Simulation summary

Si(100)-(2×1), with one H on each dimer atom, after adding 5.1 HF per nm², one impact of a neutral 25 eV Ar atom, incident along the normal, on a line that passes 1.55 Å from F 0.4 Å above the top and 1.44 Å from Si 0.5 Å below the top, slab at 0 K; RPBE on r2SCAN geometries (remark: not checked against measurements; a longer run might end differently; one trajectory, not a mean); net energy change of the relaxed slab plus any departed species at rest, relative to the pristine slab and the free projectile 0.54 eV
wurtzite GaN with Sr on 25% of the cation sites and Si on 25% of the cation sites, stress-free, one quasi-random Ga24Sr12Si12N48 cell; HSE06 hybrid DFT (remark: the same calculation in r2SCAN+rVV10 missed its lab check); optical dielectric constant normal to the c-axis 5.12; ε_zz^∞ (z ∥ c) 5.15
AlSc (Pm-3m, No. 221), Y(Sc) defect, chemical potentials bounded by the elemental phases or spontaneous vacancy formation, competing compounds not considered; optB86b-vdW on r2SCAN geometries (remark: not checked against measurements); dissolution energy of Y from bulk Y (Sc-rich) 0.22 eV; dissolution energy of Y from bulk Y (Al-rich) -0.73 eV
amorphous InGaZnO4 with 6.9 OH per nm², band of the antisymmetric Si-Cl stretch of Cl bonded to Si (3 modes per cell) at the reacting site before the step O-H* + O-Si(SiCl3)Cl2* → (O)2Si(SiCl3)Cl* + HCl (earlier: Si2Cl6 binds at O-H and loses Cl as HCl; SiCl3 = trichlorosilyl), 1.2 nm² cell; DFT (PBEsol) (remark: one small patch, and a learned potential made the glass); ⟨d⟩ of the stretching bonds 2.053 Å
Ga-site Si near the a-SiO2/a-InGaZnO4 interface, 3.0 Å into the amorphous InGaZnO4 from interface 2, at a site bonded to 4 O, Fermi level at the VBM of amorphous InGaZnO4, against Si and α-Ga; HSE06 hybrid DFT (remark: one site in one model; a hybrid's energy for a metal is a doubtful reference; not checked against measurements); E_form(q = +1) -5.33 eV
CO* elimination from Rh(acac)(CO)2* to Rh(acac)(CO)* on Rh(211) precovered by 7.9 O per nm², 1.78 nm² cell, acac: acetylacetonate; harmonic transition-state theory on optB88-vdW//rev-vdW-DF2 (remark: the same calculation in rev-vdW-DF2 missed its lab check on clean surfaces' barriers; the surface itself rearranges; may be too fast, as any rise to the separated fragments isn't counted); log10 of the rate constant of the forward reaction in s⁻¹ at 200 °C 1.2; log10 of the rate constant of the forward reaction in s⁻¹ at 300 °C 3.0; log10 of the rate constant of the forward reaction in s⁻¹ at 400 °C 4.4
amorphous phase of MgSiO3, reaction Si-O + HBr → Si-Br + H-O of one molecule with one Si-O bond, at one 1.64 Å bond picked for a low transition state, with the attacked Si bonded to 4 O, and the leaving O to 2 Si and 1 Mg at angles of 124° and 130° to the bond, at the transition state; r2SCAN+rVV10 (remark: a learned potential made the glass; other bonds change too); Si···O separation of the attacked centre and the leaving atom 1.89 Å; distance between the attacked Si and the Br of the molecule 2.49 Å; distance between the Br of the molecule and the transferred H 1.95 Å; O(leaving)–H(transferred) distance 1.02 Å
monoclinic ZrO2, Si(Zr)–Ge(Zr) pair, charge +1, spin 1/2, about C1 symmetry, nucleus: Ge with 5 O at 1.80 to 1.93 Å, part of the defect, 4.77 Å from the atom with the most spin; PBEsol on HSE06 geometries; e²qQ/h of ⁷³Ge -21.1 MHz; net spin within the atom's Voronoi cell 0.000 electrons
BeSe (F-43m, No. 216), shear plane (111), shear direction [1-10], remaining stresses zero; RPBE; Cauchy shear stress at 21% shear strain 7.65 GPa; Cauchy shear stress at 24.5% shear strain 8.39 GPa; Cauchy shear stress at 28% shear strain 8.98 GPa; Cauchy shear stress at 31.5% shear strain 9.41 GPa; Cauchy shear stress at 35% shear strain 9.64 GPa; Cauchy shear stress at 38.5% shear strain 9.50 GPa
antiferrodistortive TiSrO3, H(i)–Al(Ti) pair, charge +1, spin 1/2, about C1 symmetry, nucleus: O with 2 Ti at 1.93 to 2.00 Å and 2 Sr at 2.65 to 2.66 Å, 2.8 Å from the atom with the most spin; DD-PBE0 on HSE06 geometries (remark: some of the distortion may be the host's own); isotropic hyperfine parameter a for ¹⁷O -6.53 MHz; anisotropic ¹⁷O hyperfine coupling constant b (A∥ = a + 2b) -6.57 MHz; e²qQ/h for ¹⁷O -1.24 MHz; net spin within the atom's Voronoi cell 0.039 electrons
W(110) without adsorbates, one impact of a neutral 5 eV H atom, at normal incidence, lateral offsets 0.87 Å from W at the top and 0.84 Å from W 2.1 Å down from the top, surface at 0 K; r2SCAN molecular dynamics (remark: not checked against measurements; one trajectory, not a mean; leaves out the loss to the electrons, which may be larger); number of target bonds broken and not re-formed 0.00
hydroxylated anatase TiO2(001), with 4.7 terminal OH per nm², band of the torsion of OH bonded to Ti (the lower in wavenumber of 2 such; 2 modes per cell), 1.3 nm² cell; rev-vdW-DF2 (remark: not checked against measurements; the real surface's full reconstruction is left out); out-of-plane IR intensity per cell 69 km/mol
gas-phase reaction PtF6 + N2H4 → Pt(NH2NH)F5 + HF; ωB97X-D3(BJ); S(TS) − S(separated reactants) at 298 K and 1 bar on the triplet path -125.3 J/(mol K); ZPE correction to ΔH‡ (triplet surface, relative to separated reactants) -3.6 kJ mol⁻¹
AlCo (Pm-3m, No. 221), shear plane (123), shear direction [11-1], remaining stresses zero; r2SCAN meta-GGA (remark: run without spin, though a magnetic state lies lower at the highest stress); stiffness of the softest long-wavelength acoustic mode at a shear strain of 21% 13.9 GPa
wurtzite AlN (P6_3mc, No. 186), Zr(Al)–Zr(Al) pair, -1 charge state, S = 1/2, symmetry close to Cs; r2SCAN on HSE06 geometries; total net spin on aluminum atoms 0.20 electrons; total net spin on nitrogen atoms 0.28 electrons; total net spin on zirconium atoms 0.52 electrons
HfZrO4 (P21), Ag on Zr's site, an ordered alloy; HSE06 hybrid DFT; ZPL position for electron capture by a center of charge -2 2.93 eV; Franck–Condon relaxation energy on electron trapping by the -2 charge state 1.05 eV; mean phonon energy ħω for electron capture at q = -2 65 meV; lower limit on the Huang–Rhys factor for electron capture by a center of charge -2 16.0; classical activation energy for non-radiative electron capture by a centre of charge -2 0.84 eV; PL peak position for radiative electron capture by the -2 charge state 1.88 eV